Calculated properties

Within PBEsol, the point defect V_Se^0 in CdHgSeTe (#156) (36-atom cell) is found to have an avg. 1NN radial relaxation around the defect (+ outward, − inward) of -0.154 Å and a largest host-atom relaxation distance of 1.817 Å.
Within PBEsol, the point defect V_Si^0 in WSiC2 (#160) (28-atom cell) is found to have an avg. 1NN radial relaxation around the defect (+ outward, − inward) of 0.279 Å and a largest host-atom relaxation distance of 0.303 Å.
The point defect V_Ge^0 in Ge3Si3N8 (#174) (42-atom cell) was studied in PBEsol, where its avg. 1NN radial relaxation around the defect (+ outward, − inward) equals 0.031 Å and its largest host-atom relaxation distance equals 0.224 Å.
The point defect V_I^0 (site 2 of 2) in ZnI2O6 (#143) (27-atom cell) was studied in PBE+D3(BJ), where its avg. 1NN radial relaxation around the defect (+ outward, − inward) equals 0.398 Å and its largest host-atom relaxation distance equals 0.771 Å.
Within PBE, the point defect V_Al^0 in In2AlN3 (#36) (24-atom cell) is found to have an avg. 1NN radial relaxation around the defect (+ outward, − inward) of 0.306 Å and a largest host-atom relaxation distance of 0.331 Å.
A neutral Mo-on-Nb antisite in NbMoSe3Te (P3m1) (24-atom cell) was studied in r2SCAN+rVV10, where its avg. 1NN radial relaxation around the defect (+ outward, − inward) equals -0.047 Å and its largest host-atom relaxation distance equals 0.106 Å.
Within PBEsol, the point defect V_O^0 (site 3 of 3) in TiSi3O8 (#65) (24-atom cell) is found to have an avg. 1NN radial relaxation around the defect (+ outward, − inward) of 0.032 Å and a largest host-atom relaxation distance of 0.109 Å.
Within PBE, the point defect V_Nb^0 in ZrNbN2 (#187) (36-atom cell) is found to have an avg. 1NN radial relaxation around the defect (+ outward, − inward) of 0.119 Å and a largest host-atom relaxation distance of 0.139 Å.
The point defect V_P^0 (next to 2 Ga and 2 In) in In2Ga2AlP5 (#8) (30-atom cell) was studied in PBEsol, where its avg. 1NN radial relaxation around the defect (+ outward, − inward) equals -0.190 Å and its largest host-atom relaxation distance equals 0.489 Å.
Within PBEsol, the point defect V_Mg^0 in MgZnO2 (#115) (32-atom cell) is found to have an avg. 1NN radial relaxation around the defect (+ outward, − inward) of 0.206 Å and a largest host-atom relaxation distance of 0.212 Å.
Within PBEsol, the point defect V_Ga^0 (site 1 of 2) in InGaAlN3 (#156) (36-atom cell) is found to have an avg. 1NN radial relaxation around the defect (+ outward, − inward) of 0.275 Å and a largest host-atom relaxation distance of 0.300 Å.
The point defect V_Si^0 in FeSiAs (#216) (24-atom cell) was studied in PBEsol, where its avg. 1NN radial relaxation around the defect (+ outward, − inward) equals 0.049 Å and its largest host-atom relaxation distance equals 0.049 Å.